Computed values

r2SCAN predicts that SrLaAg2 [P4/mmm] has a bulk modulus B of 39 GPa.